According to r2SCAN+SOC, tetragonal Ru-Pt-Ni-Al compound RuPtNi2Al4 in P4/mmm has a DOS within ~0.4 eV of EF of 0.366 states/eV per atom.
According to MGGAC, Ga substituting for Sn in SrMgAlSn2 in I-4m2 (1 in 10) has a DOS within ~0.4 eV of EF of 0.339 states/eV per atom.
According to PBEsol, Ba3Sc2ZrO9 in P-3m1 has a DOS within ~0.4 eV of EF of 0.803 states/eV per atom, a Hill-averaged shear modulus GH of 71.30 GPa, a Hill Young's modulus EH of 182.0 GPa, a stiffness matrix element C11 of 225.7 GPa, a stiffness matrix element C12 of 84.35 GPa and a stiffness matrix element C13 of 96.54 GPa.
At the PBEsol level, Ta substituting for Er in ErPt2 in Fd-3m (1 in 8) (remark: not the ground state) shows a DOS within ~0.4 eV of EF of 1.984 states/eV per atom, a spin polarization near the Fermi level of -66.69 %, a M_tot per cell of 18.02 Bohr magnetons and a maximum spin magnetic moment on a single atom of 2.540 Bohr magnetons.
At the optPBE-vdW level, a Ga atom occupying a Cu lattice site in tetragonal copper chromite in I41/amd (1 in every 4 substituted) shows a DOS within ~0.4 eV of EF of 0.434 states/eV per atom, a spin polarization near the Fermi level of 96.93 %, a M_tot per cell of 22 Bohr magnetons and a maximum spin magnetic moment on a single atom of 2.734 Bohr magnetons.
At the PBEsol level, rhombohedral BaLaTe2 (barium lanthanum telluride) in R3m shows a DOS within ~0.4 eV of EF of 0.556 states/eV per atom.
At the PBEsol level, a neutral Rh-on-W antisite in WRh7 in Fm-3m (32-atom cell) shows a DOS within ~0.4 eV of EF of 1.181 states/eV per atom.
According to HSE06, tetragonal VMo4Si10 (vanadium molybdenum silicide) in I4/mmm has a DOS within ~0.4 eV of EF of 0.154 states/eV per atom.
According to HSE06, PdFeCu3Ni2 in P1 has a DOS within ~0.4 eV of EF of 0.294 states/eV per atom, a spin polarization near the Fermi level of -24.20 % and a maximum spin magnetic moment on a single atom of 3.417 Bohr magnetons.
According to SOGGA, a neutral As vacancy (site 1 of 2) in trigonal B3N2As in P3m1 (48-atom host supercell) has a DOS within ~0.4 eV of EF of 0.090 states/eV per atom.
According to PBEsol, a Sb atom occupying an Al lattice site (6-fold site) in trigonal Cu-Al compound Cu2Al3 in P-3m1 (1 in every 18 substituted) has a DOS within ~0.4 eV of EF of 0.277 states/eV per atom.
At the HISS level, a Bi atom occupying a Zr lattice site (13-fold site) in triclinic Zr6ZnN (zirconium zinc nitride) in P-1 (1 in every 18 substituted) shows a DOS within ~0.4 eV of EF of 0.496 states/eV per atom.